Calculated properties

compound	space group	functional	optical dielectric constant calculated with r2SCAN	experimental value
ThP2O7	C2/c	r2SCAN meta-GGA	2.47	-
rhombohedral lithium azide (LiN3)	R-3m, no. 166	r2SCAN meta-GGA	2.67	-
monoclinic Sr2BN2(N3)	P2/m, no. 10	r2SCAN meta-GGA	3.43	-
MoO3	P4/nmm	r2SCAN meta-GGA	7.15	MoO3 (Pnma): electronic permittivity 5 (300 K, average over directions)
BaBeI4	P4/nbm	r2SCAN meta-GGA	3.72	-
monoclinic BaB2O2F4	P21/c, no. 14	r2SCAN meta-GGA	2.09	-
1:2 ordered perovskite barium zinc tantalum oxide	-	r2SCAN meta-GGA	4.46	-
sulvanite-type copper tantalum selenide	P-43m, no. 215	r2SCAN meta-GGA	6.58	-
monoclinic NaCaSiO3(OH)	P21, no. 4	r2SCAN meta-GGA	2.63	-
rhombohedral CaSnN2	R-3m, no. 166	r2SCAN meta-GGA	6.68	-
monoclinic K2P4S11	C2, no. 5	r2SCAN meta-GGA	4.65	-
Rh2O3	P3m1	r2SCAN meta-GGA	10.83	-